Computed values

With r²SCAN+rVV10, we obtain for the mercury beryllium telluride Hg₃BeTe₄ (P4̄3m) a mercury 5d occupation number per atom of 10, a band center ε_5d − E_VBM of occupied Hg states of -6.94 eV, a tellurium 5s occupation number per atom of 1.8, a band center ε_5s − E_VBM of occupied Te states of -11.26 eV, a tellurium 5p occupation number per atom of 4.7 and a band center ε_5p − E_VBM of occupied Te states of -2.48 eV.
With r2SCAN, we obtain for Ca₂LaNi₃Pt₆ intermetallic (R3̄m) a Vzz(Ca) of -0.19 ×10²¹ V/m², an EFG asymmetry parameter η at the Ca site of 0.00, a Ca quadrupolar coupling constant CQ (absolute value) of 0.187 MHz, a highest NQR transition frequency for Ca of 0.040 MHz, a Vzz(La) of 9.57 ×10²¹ V/m² and an EFG asymmetry parameter η at the La site of 0.00.
Calculations on the indium plutonium oxide InPuO₄ (Cmmm) with r²SCAN+U yield a closest Pu–O contact distance of 2.07 Å and a closest In–O contact distance of 2.14 Å.
With r2SCAN, we obtain for the hafnium zirconium carbide Hf₅ZrC₄ (C2/m) a CIE L* of 71, an a* value of 3, a yellowness (b*) of 5 and a chroma (C*ab) of 6.